formula & space group & case & theory & remark & result \\
\hline
the gas-phase reaction TiEt4 + NH3 → TiEt3(NH2) + C2H6 & - & - & r2SCAN-D4//PBE0-D3(BJ) & not checked against measurements; the barrier from the reactants' complex may be much higher & activation enthalpy at 298 K (one step, from separated reactants) 34.4 kJ/mol \\
clean, 2×1-reconstructed (001) face of silicon & - & band of the antisymmetric Si-Cl stretch of Cl bonded to Si (one mode per cell) at the reacting site after the step SiH2Cl2(g) → SiHCl2* + H* (at the two atoms of one dimer (bare Si and bare Si)), in-plane cell area of 2.4 nm² & r2SCAN+rVV10 & the product may have lower forms & mean length of the stretching bonds 2.052 Å; Cartesian force constant between the bond's two atoms (along the bond) 14.7 eV/Å² \\
Si0.5Ge0.5(100)-(2×1), with one H on each dimer atom, then modified (H replaced by Cl: 6.5 per nm²) & - & recoil ejection of Cl from the surface, kick along the outward normal to the Cl atom, which has 1 Cl-Ge bond to the surface and is outermost, 1.22 nm² cell at 0 K & r2SCAN molecular dynamics & not checked against measurements & threshold recoil energy 3.94 eV; ratio of the threshold recoil energy to the frozen-atom removal energy 1.11 \\
gaseous MoF⁻ & - & quintet, anion of: molybdenum monofluoride & ωB97M-V//ωB97X-D3(BJ) & a ground state's spin is unsure & electronic energy of the septet relative to the quintet 0.25 eV \\
SiO⁺ formation from gas-phase Si(O)H (e⁻ + Si(O)H → SiO⁺ + H + 2e⁻) & - & - & ωB97M-V//ωB97X-D3(BJ) & not checked against measurements & thermochemical threshold energy at 0 K 12.31 eV \\
single Cu adatom on uncoated GaN(10-10) & - & - & rev-vdW-DF2 & the same calculation in r2SCAN+rVV10 missed its lab check on metal adatoms & adsorption energy from the free atom (negative if bound) -2.193 eV \\
the reaction NH* → H* + N* on Al/Rh-terminated RhAl(110) & - & - & RPBE//rev-vdW-DF2 & not checked against measurements & reaction energy (each species adsorbed separately) 0.78 eV \\
MgO & Fm-3m & Be on Mg's site, neutral, Be relaxed off the site, 1e20 defects/cm³ & PBEsol (partly with r2SCAN force constants) + T-matrix and Boltzmann transport & the same calculation in r2SCAN missed its lab check & mean phonon-defect scattering rate from the force-constant change alone (2 THz) 0.79 ns⁻¹; mean phonon-defect scattering rate from the force-constant change alone (3 THz) 5.4 ns⁻¹; mean phonon-defect scattering rate from the force-constant change alone (4 THz) 39 ns⁻¹; mean phonon-defect scattering rate from the force-constant change alone (6 THz) 140 ns⁻¹; mean phonon-defect scattering rate from the force-constant change alone (8 THz) 80 ns⁻¹; mean phonon-defect scattering rate from the force-constant change alone (12 THz) 120 ns⁻¹ \\